[GGA-PBEsol] inverse perovskite Sc3InN, Zn_{In} center, 1 in 7: DOS within ~0.4 eV of EF = 0.433 states/eV per atom
[MACE-MPA-0 (machine-learned potential)] SrCuIn3 (space group I4mm), (100)-oriented surface, 9.0 Å film: specific surface energy = 0.60 J/m^2
[HSE] Rh3Pt5 (space group I4/mmm), Ag substituting for Pt (next to 6 Pt and 6 Rh), 1 in 20: DOS within ~0.4 eV of EF = 1.128 states/eV per atom
[HSE] CsReF6 (space group R-3), (11-20)-oriented surface, 4.0 Å film: calculated band gap = 2.14 eV
[r²SCAN] MgRh3In2 (space group Cmmm), (010)-oriented surface, 6.7 Å film: DOS within ~0.2 eV of EF = 0.530 states/eV per atom
[HSE] CoCu (space group R-3m), (11-20)-oriented surface, 3.7 Å film: net magnetic moment μ = 1.01 μB per atom
[HSE] GaSn2As (space group I-42d): mean atomic volume = 29.2 Å³/atom
[HSE] HfIrCoAl (space group F-43m): calculated band gap = 0.00 eV